HfVW (Imma), (121) surface / r²SCAN (remark: on (121), O next to Hf and V, H to Hf, V and W) / adsorption energy ΔE_ads of H₂O dissociated into neighboring fragments, calculated with r2SCAN: -3.67 eV
(100) LaNi₄Pt surface (F4̄3m, cubic) / r²SCAN (remark: on (100), O next to La, H to Ni and Pt) / adsorption energy ΔE_ads of H₂O dissociated into neighboring fragments, calculated with r2SCAN: -1.97 eV
(210) CuGeHf surface (Pnma, orthorhombic) / r²SCAN (remark: on (210), O next to Hf, H to Cu and Hf) / adsorption energy ΔE_ads of H₂O dissociated into neighboring fragments, calculated with r2SCAN: -2.34 eV
TmCu4Ge2 (P42/mnm), (211) surface / r²SCAN (remark: on (211), O next to Cu and Tm, H to Ge and Tm) / adsorption energy ΔE_ads of H₂O dissociated into neighboring fragments, calculated with r2SCAN: -1.34 eV
(311̄) C₃Hf₂Ta₂ surface (C2/m, monoclinic) / r²SCAN (remark: on (31−1), next to Hf and Ta) / adsorption energy ΔE_ads of H₂O dissociated into neighboring fragments, calculated with r2SCAN: -2.26 eV
Ti3AlC4 (Pm-3m), (100) surface / r²SCAN (remark: on the TiAlC2 side of (100), O next to Ti, H to C) / adsorption energy ΔE_ads of H₂O dissociated into neighboring fragments, calculated with r2SCAN: -1.12 eV
Ti3WC4 (R-3m), (01-18) surface / r²SCAN (remark: on (01−18), O next to Ti, H to C) / adsorption energy ΔE_ads of H₂O dissociated into neighboring fragments, calculated with r2SCAN: -0.78 eV
(011̄2) Hf₅N₈Sc₃ surface (R3̄m, rhombohedral) / r²SCAN (remark: on the ScHf3N4 side of (01−12), O next to Hf, H to N) / adsorption energy ΔE_ads of H₂O dissociated into neighboring fragments, calculated with r2SCAN: -0.99 eV
TiGeSi (Cmcm), (010) surface / r²SCAN (remark: on (010), next to Ge and Ti) / adsorption energy ΔE_ads of H₂O dissociated into neighboring fragments, calculated with r2SCAN: -0.09 eV
(101̄0) B₈Nb₇Ru₆ surface (P6/m, hexagonal) / r²SCAN (remark: on (10−10), next to Nb and Ru) / adsorption energy ΔE_ads of H₂O dissociated into neighboring fragments, calculated with r2SCAN: -2.80 eV
(010) B₆La₃Ru₈ surface (Fmmm, orthorhombic) / r²SCAN (remark: on the La3Ru2 side of (010), O next to La and Ru, H to Ru) / adsorption energy ΔE_ads of H₂O dissociated into neighboring fragments, calculated with r2SCAN: -2.99 eV
(110) B2 CuPd surface / r²SCAN (remark: on (110), next to Cu and Pd) / adsorption energy ΔE_ads of H₂O dissociated into neighboring fragments, calculated with r2SCAN: -0.19 eV
(011̄8) C₃Hf₄N surface (R3̄m, rhombohedral) / r²SCAN (remark: on (01−18), O next to Hf, H to C) / adsorption energy ΔE_ads of H₂O dissociated into neighboring fragments, calculated with r2SCAN: -1.54 eV
LaRu4B4 (P42/n), (130) surface / r²SCAN (remark: on (130), next to La and Ru) / adsorption energy ΔE_ads of H₂O dissociated into neighboring fragments, calculated with r2SCAN: -2.53 eV
(001) CaRh₃Zr₂ surface (P4/mmm, tetragonal) / r²SCAN (remark: on (001), O next to Ca, H to Rh) / adsorption energy ΔE_ads of H₂O dissociated into neighboring fragments, calculated with r2SCAN: -2.56 eV
(311̄) N₃Sc₂Zr₂ surface (C2/m, monoclinic) / r²SCAN (remark: on (31−1), next to Sc and Zr) / adsorption energy ΔE_ads of H₂O dissociated into neighboring fragments, calculated with r2SCAN: -2.64 eV
HfTiAl (P-3m1), (11-20) surface / r²SCAN (remark: on (11−20), O next to Hf and Ti, H to Al, Hf and Ti) / adsorption energy ΔE_ads of H₂O dissociated into neighboring fragments, calculated with r2SCAN: -2.95 eV
(110) Mn₂N₂Ni surface (I4/mmm, tetragonal) / r²SCAN (remark: on (110), O next to Mn, H to N) / adsorption energy ΔE_ads of H₂O dissociated into neighboring fragments, calculated with r2SCAN: -0.42 eV
(010) MoRhTi₃ surface (Cmcm, orthorhombic) / r²SCAN (remark: on (010), next to Ti) / adsorption energy ΔE_ads of H₂O dissociated into neighboring fragments, calculated with r2SCAN: -2.68 eV
(0001) Hf₂NTi surface (P6₃/mmc, hexagonal) / r²SCAN (remark: on the Hf side of (0001), next to Hf) / adsorption energy ΔE_ads of H₂O dissociated into neighboring fragments, calculated with r2SCAN: -3.60 eV
(100) Co₃HfSi₂ surface (C2/m, monoclinic) / r²SCAN (remark: on the second side of (100), next to Co and Hf) / adsorption energy ΔE_ads of H₂O dissociated into neighboring fragments, calculated with r2SCAN: -2.78 eV
B2 FeRh (Pm-3m), (110) surface / r²SCAN (remark: on (110), next to Fe and Rh) / adsorption energy ΔE_ads of H₂O dissociated into neighboring fragments, calculated with r2SCAN: -1.03 eV
(112̄0) Mo₃Ta₄W₂ surface (P3̄m1, trigonal) / r²SCAN (remark: on (11−20), O next to Mo and Ta, H to Mo, Ta and W) / adsorption energy ΔE_ads of H₂O dissociated into neighboring fragments, calculated with r2SCAN: -2.73 eV
(010) B₃MnTa surface (Cmcm, orthorhombic) / r²SCAN (remark: on (010), next to Mn) / adsorption energy ΔE_ads of H₂O dissociated into neighboring fragments, calculated with r2SCAN: -0.32 eV